Q: What does MACE-MPA-0 (machine-learned potential) give for TiPdSi (space group P-62m)?
A: The elastic-constant Debye temperature TD is 430.0 K.

Q: What does PBEsol+DMFT give for manganese ditelluride (space group Cmce)?
A: The calculated E_gap is 0.0 eV.